First-principles data

We ran LAK on r²SCAN geometries on an O atom (bonded to 3 Zn; to 1 In and 3 Zn without the defect; 1.64 Å from the defect) at interstitial H (charge -1; as a hydroxyl; nearest metals Zn at 2.3 Å, Zn at 2.3 Å, Zn at 2.5 Å, Zn at 2.5 Å and In at 2.6 Å) in amorphous In-Zn oxide (In:Zn = 1:5) (remark: such values missed their lab check; a learned potential made the glass; it may ionize in a larger cell; metals trap two of the electrons, and in HSE06 such forms are almost never as stable as charge +1; the sign means little, as η is near 1) and found that its ¹⁷O quadrupolar coupling constant C_Q is -3.05 MHz.
We ran r2SCAN meta-GGA on an O atom (bonded to 2 In and 2 Zn; 3.81 Å from the defect) at an O vacancy (charge +2; the missing O was bonded to 2 In and 2 Zn; nearest metals Zn at 1.8 Å, Zn at 2.0 Å, In at 2.4 Å, In at 2.4 Å and Ga at 3.1 Å) in amorphous phase of In-Ga-Zn-O with 5:1:3 cation stoichiometry (remark: such values missed their lab check; a learned potential made the glass; includes a lasting rearrangement of the glass; the sign means little, as η is near 1) and found that its ¹⁷O quadrupolar coupling constant C_Q is 2.29 MHz and its asymmetry η_Q of the quadrupole coupling tensor is 0.95.
When an O atom (bonded to 3 Ga; to 2 Ga without the defect; 2.78 Å from the defect) at an O vacancy holding one H (charge -1; as H on metal; the missing O was bonded to 2 Ga and 1 Zn; nearest metals Zn at 1.7 Å, Ga at 1.7 Å, Ga at 2.1 Å, Zn at 3.4 Å and Ga at 3.5 Å) in amorphous oxide of Ga and Zn in the atomic ratio 1:1 is calculated with LAK on r²SCAN geometries (remark: such values missed their lab check; a learned potential made the glass; metals trap two of the electrons), the ¹⁷O quadrupolar coupling constant C_Q is 5.41 MHz.
We ran HSE06 on r²SCAN geometries on an O atom (neighbours Ga at 1.95 Å (which has 4 O), Ga at 1.98 Å (5 O), Ga at 2.01 Å (5 O), Ga at 2.27 Å (5 O); 3.87 Å from the defect) at an O vacancy (charge +2; the missing O was bonded to 1 In and 2 Ga; nearest metals Ga at 2.4 Å, Ga at 2.6 Å, In at 2.6 Å, In at 3.0 Å and Ga at 3.1 Å) in amorphous oxide of In and Ga in the atomic ratio 1:5 (remark: such values missed their lab check; a learned potential made the glass; includes a lasting rearrangement of the glass) and found that its ¹⁷O quadrupolar coupling constant C_Q is 3.72 MHz and its asymmetry η_Q of the quadrupole coupling tensor is 0.44.
We ran LAK on r²SCAN geometries on an O atom (bonded to 4 In at 2.11 to 2.29 Å) in amorphous oxide of In and Zn in the atomic ratio 5:1 (defect-free quenched configuration #3) (remark: such values missed their lab check; a learned potential made the glass; the sign means little, as η is near 1) and found that its ¹⁷O quadrupolar coupling constant C_Q is -1.44 MHz.
When an O atom (bonded to 2 In and 1 Zn; 3.31 Å from the defect) at interstitial H (charge +1; as a hydroxyl; nearest metals In at 2.5 Å, In at 2.5 Å, In at 2.7 Å, Zn at 3.0 Å and In at 3.3 Å) in amorphous phase of In-Ga-Zn-O with 2:1:2 cation stoichiometry is calculated with r2SCAN meta-GGA (remark: such values missed their lab check; a learned potential made the glass; the sign means little, as η is near 1), the ¹⁷O quadrupolar coupling constant C_Q is 4.90 MHz and the asymmetry η_Q of the quadrupole coupling tensor is 0.97.
We ran HSE06 on r²SCAN geometries on an O atom (bonded to 2 In and 2 Zn; 2.30 Å from the defect) at an O vacancy with one H 2.5 Å away (charge -1; as H on metal; the missing O was bonded to 2 In and 2 Zn; the metals nearest to the vacant site are In at 1.6 Å, In at 1.9 Å, In at 2.5 Å, Zn at 2.5 Å and Zn at 2.8 Å) in amorphous phase of In-Ga-Zn-O with 5:1:6 cation stoichiometry (remark: such values missed their lab check; a learned potential made the glass; it may ionize in a larger cell; metals trap two of the electrons, and in HSE06 such forms are almost never as stable as charge +1; includes a lasting rearrangement of the glass) and found that its ¹⁷O quadrupolar coupling constant C_Q is 3.30 MHz.
When an O atom (bonded to 1 Ga and 3 Zn; 2.74 Å from the defect) at interstitial H (charge -1; as H on metal; nearest metals Zn at 1.6 Å, Zn at 1.7 Å, Zn at 2.0 Å, Zn at 2.7 Å and Zn at 3.4 Å) in amorphous Ga-Zn oxide (Ga:Zn = 1:2) is calculated with LAK on r²SCAN geometries (remark: such values missed their lab check; a learned potential made the glass; usually not the lowest form at this charge), the ¹⁷O quadrupolar coupling constant C_Q is -2.86 MHz.